Calculations on the gas-phase ligand-exchange reaction InH(CH3)2 + BH3 → InH2(CH3) + BH2CH3 with ωB97X-D3(BJ) yield a length of the reacting In–C bond in the first reactant of 2.15 Å, a Mayer bond order of the first reactant's reacting indium–carbon bond of 1.02, a q_Hirshfeld(In) in the first reactant of 0.55 e, a second reactant's reacting B–H bond length of 1.20 Å, a second-reactant Mayer bond order for the B–H bond that undergoes reaction of 0.98 and a Hirshfeld charge of the boron atom in the second reactant of 0.18 e.